B2GP-PLYP-D3(BJ)//ωB97X-D3(BJ) predicts that gaseous Cu(NEtMe) (name: (ethylmethylamido)copper) (remark: not checked against measurements) has a vertical ionization energy of 6.98 eV, an adiabatic IE of 6.70 eV, a vertical electron affinity EA_v of 0.71 eV, an EA_ad of 0.78 eV and an anion VDE of 0.90 eV. r²SCAN-D4//ωB97X-D3(BJ) predicts that gaseous pyrrole (remark: this method's mean absolute error is over its lab check's limit) has a vertical ionization energy of 8.19 eV. CCSD(T)//ωB97X-D3(BJ) gives gaseous Si(SiH3) (name: (silyl)silicon) (remark: not checked against measurements) a vertical ionization energy of 7.78 eV, a vertical electron affinity EA_v of 1.63 eV, an EA_ad of 1.75 eV and an anion VDE of 1.85 eV. r²SCAN-D4//ωB97X-D3(BJ) gives gaseous InH (name: indium monohydride) (remark: not checked against measurements) a vertical ionization energy of 7.89 eV, an adiabatic IE of 7.88 eV, a vertical electron affinity EA_v of 0.44 eV, an EA_ad of 0.46 eV and an anion VDE of 0.45 eV. B2GP-PLYP-D3(BJ)//ωB97X-D3(BJ) gives gaseous WOBr (name: bromooxotungsten) (remark: not checked against measurements) a vertical ionization energy of 8.84 eV, an adiabatic IE of 8.25 eV and a vertical electron affinity EA_v of 1.77 eV. CCSD(T)//ωB97X-D3(BJ) predicts that gaseous SbBr (name: antimony monobromide) (remark: not checked against measurements) has a vertical ionization energy of 8.25 eV, an adiabatic IE of 8.23 eV, a vertical electron affinity EA_v of 1.43 eV, an EA_ad of 1.58 eV and an anion VDE of 1.62 eV. r²SCAN-D4//ωB97X-D3(BJ) predicts that gaseous ScMe (name: methylscandium) (remark: not checked against measurements; not a one-electron transition, so may not be a spectrum's first strong band) has a vertical ionization energy of 6.07 eV. r²SCAN-D4//ωB97X-D3(BJ) gives gaseous GeH3(iPr) (name: isopropylgermane) (remark: not checked against measurements) a vertical ionization energy of 9.74 eV and an adiabatic IE of 8.75 eV. PBE0-D3(BJ)//ωB97X-D3(BJ) predicts that gaseous GeMe2(OH)2 (name: dihydroxydimethylgermane) (remark: not checked against measurements) has a vertical ionization energy of 10.13 eV and an adiabatic IE of 9.39 eV. r²SCAN-D4//ωB97X-D3(BJ) predicts that gaseous Nb(NtBu)Br (name: bromo(tert-butylimido)niobium) (remark: not checked against measurements) has a vertical ionization energy of 6.89 eV, an adiabatic IE of 6.73 eV, a vertical electron affinity EA_v of 1.08 eV, an EA_ad of 1.49 eV and an anion VDE of 1.81 eV. ωB97M-V//ωB97X-D3(BJ) predicts that gaseous SiEt (name: ethylsilicon) (remark: not checked against measurements) has a vertical ionization energy of 6.81 eV, an adiabatic IE of 6.57 eV, a vertical electron affinity EA_v of 0.69 eV and an anion VDE of 0.82 eV. PBE0-D3(BJ)//ωB97X-D3(BJ) gives gaseous In(vinyl)2 (name: divinylindium) (remark: not checked against measurements) a vertical ionization energy of 6.98 eV, an adiabatic IE of 5.91 eV, a vertical electron affinity EA_v of 0.94 eV, an EA_ad of 1.48 eV and an anion VDE of 1.79 eV. r²SCAN-D4//ωB97X-D3(BJ) gives gaseous PF5 (name: phosphorus pentafluoride) (remark: this method's mean absolute error is over its lab check's limit) a vertical ionization energy of 14.13 eV. r²SCAN-D4//ωB97X-D3(BJ) predicts that gaseous Ge(dmamp)2 (name: bis(1-dimethylamino-2-methyl-2-propoxo)germanium) (remark: not checked against measurements) has a vertical ionization energy of 6.71 eV and an adiabatic IE of 6.12 eV. r²SCAN-D4//ωB97X-D3(BJ) predicts that gaseous ReS (name: rhenium monosulfide) (remark: not checked against measurements; a ground state's spin is unsure) has a vertical ionization energy of 8.11 eV and an adiabatic IE of 8.06 eV. CCSD(T)//ωB97X-D3(BJ) predicts that gaseous SiCl3(SH) (name: trichloro(sulfanyl)silane) (remark: not checked against measurements) has a vertical ionization energy of 10.54 eV, an adiabatic IE of 10.06 eV, an EA_ad of 0.57 eV and an anion VDE of 2.76 eV.